Calculated properties

Compound & Space group & Case & Method & Remark & E$_{form}$ [eV] \\
\hline
ordered Ta$_{0.5}$Nb$_{0.5}$CuAl & Amm2 & neutral point defect V$_\text{Cu}$ (site 3 of 3), 36-site supercell, all Δμ = 0 relative to the elemental phases & r²SCAN+SOC & doubtful: it includes the strain energy of another functional's geometry & 1.95 \\
Sn$_{3}$PtS$_{4}$Se$_{4}$ & P3m1 & neutral point defect V$_\text{Pt}$, 48-site supercell, all Δμ = 0 relative to the elemental phases & hybrid DFT (HSE06) & doubtful: it includes the strain energy of another functional's geometry & 6.06 \\